DFT results

crystal  symmetry  functional  volume [Å³/atom]
In3 N7 Sc4  C2/m, No. 12  r²SCAN  11.9